{"compound": "monoclinic C₃Si₃Sn₂", "space_group": "Cm, No. 8", "method": "DFT (PBEsol)", "formation energy per atom [eV/atom]": 0.48}